First-principles data

| formula | case | functional | remark | result |
|---|---|---|---|---|
| Sb in place of one Ni atom 4.0 Å below the Ni/Si-terminated NiSi(111) surface | axes b < a < c | BEEF-vdW on rescaled rev-vdW-DF2 geometries | the same calculation in rev-vdW-DF2 missed its lab check on pure metals; metastable, as a structure with a displaced host atom lies over 1 eV lower | substitution energy of Sb for Ni (Sb referenced to gas-phase SbH₃ minus 3/2 H₂, Ni to ferromagnetic bulk Ni) 2.84 eV |
| Sb in place of one Si atom 1.4 Å below the Si-terminated NiSi2(111) surface | - | rev-vdW-DF2 | this method missed its lab check on pure metals; metastable, as the impurity lies lower away from the site | substitutional impurity formation energy (μ_Sb set by gaseous SbH₃ minus 3/2 H₂, μ_Si by bulk solid Si) 0.33 eV; E_seg (vs. equivalent site 4.6 Å deep, negative when this site is preferred) 0.04 eV |
| Mo on Ti's site in amorphous Ru50Ti50 | mean over sites | PBEsol on r²SCAN geometries | not checked against measurements; a learned potential made the glass; only 1 site gave a value | substitutional energy with respect to bulk molybdenum and bulk titanium 1.05 eV |
| P filling a single Ni vacancy 0.7 Å beneath the δ-Ni₂Si(100) surface with Ni termination | axes b < a < c | BEEF-vdW on rescaled rev-vdW-DF2 geometries | the same calculation in rev-vdW-DF2 missed its lab check on pure metals; the clean slab may be magnetic | substitution energy of P for Ni (P referenced to gas-phase PH₃ minus 3/2 H₂, Ni to ferromagnetic bulk Ni) 0.12 eV |
| Al substituting for Ir in amorphous Ir₄₅Ta₅₅ | mean over sites | PBEsol on r²SCAN geometries | not checked against measurements; a learned potential made the glass; only 2 sites gave a value | substitutional energy with respect to bulk aluminum and bulk iridium 0.07 eV |
| Zn in place of one Nb atom 2.2 Å below the Nb(110) surface | - | RPBE on rescaled rev-vdW-DF2 geometries | the same calculation in rev-vdW-DF2 missed its lab check on pure metals | Zn-for-Nb substitution energy vs. solid zinc and niobium 0.40 eV; E_seg (vs. equivalent site 4.6 Å deep, negative when this site is preferred) 0.35 eV |
| one tantalum atom incorporated on the molybdenum sublattice of tetragonal MoSi₂ at 1.1 Å below the silicon-terminated (112) face | - | RPBE on rescaled rev-vdW-DF2 geometries | the same calculation in rev-vdW-DF2 missed its lab check on pure metals | Ta-for-Mo substitution energy vs. solid tantalum and molybdenum 0.32 eV; E_seg (vs. equivalent site 5.0 Å deep, negative when this site is preferred) -0.23 eV |
| In in place of one Mo atom in the top plane of the Mo(100) surface | - | RPBE on rescaled rev-vdW-DF2 geometries | the same calculation in rev-vdW-DF2 missed its lab check on pure metals | substitutional impurity formation energy (μ_In set by gaseous InH₃ minus 3/2 H₂, μ_Mo by bulk solid Mo) -3.19 eV; E_seg (vs. equivalent site 4.6 Å deep, negative when this site is preferred) -2.96 eV |
| Cu substituting for one Si atom in the top layer of the Co/Si-terminated CoSi₂(110) surface | - | RPBE on rescaled rev-vdW-DF2 geometries | the same calculation in rev-vdW-DF2 missed its lab check on pure metals | Cu-for-Si substitution energy vs. solid copper and silicon 0.79 eV; E_seg (vs. equivalent site 3.8 Å deep, negative when this site is preferred) -0.55 eV |
| Hf_Ni in NiAl(110) (Al/Ni-terminated, site depth 2.1 Å) | - | r²SCAN+rVV10 on rescaled rev-vdW-DF2 geometries | the same calculation in rev-vdW-DF2 missed its lab check on pure metals | Hf_Ni defect formation energy (μ_Hf from solid Hf, μ_Ni from ferromagnetic bulk Ni) 2.07 eV; E_seg (vs. equivalent site 4.2 Å deep, negative when this site is preferred) -0.64 eV |
| single Ge_Rh defect on a site 0.7 Å under the stepped (211) surface of Rh | - | RPBE on rescaled rev-vdW-DF2 geometries | the same calculation in rev-vdW-DF2 missed its lab check on pure metals | Ge-for-Rh substitution energy vs. solid germanium and rhodium -1.67 eV; E_seg (vs. equivalent site 4.5 Å deep, negative when this site is preferred) -1.12 eV |
| Mg in place of one Ir atom 0.3 Å below the Al/Ir-terminated IrAl(110) surface | - | r²SCAN+rVV10 on rescaled rev-vdW-DF2 geometries | the same calculation in rev-vdW-DF2 missed its lab check on pure metals | Mg-for-Ir substitution energy vs. solid magnesium and iridium 0.30 eV; E_seg (vs. equivalent site 4.4 Å deep, negative when this site is preferred) -1.74 eV |